Calculated properties

Compound & Symmetry & System & Method & Remark & Result \\
\hline
CuI3 & P-1 & neutral missing I atom (site 3 of 3), 32-site supercell, μ_Cu at the Cu-rich limit & HSE06 & doubtful: it includes the strain energy of another functional's geometry & energy of formation -0.05 eV \\
ScV2Ga4 & I4/mmm & (101) surface, 12.0 Å film & WC & - & workfunction 4.68 eV \\
CoPtNi2 & I-4m2 & (100) surface, 9.0 Å film & r2SCAN & - & theoretical band gap 0.00 eV \\
Heusler MnCo2Si & Fm-3m & Rh substitutional on Mn, 1 in every 8 substituted & PBEsol+DMFT & - & maximum long-time d-shell magnetic moment in the paramagnetic phase 3.328 Bohr magnetons; max. instantaneous d moment 3.524 Bohr magnetons \\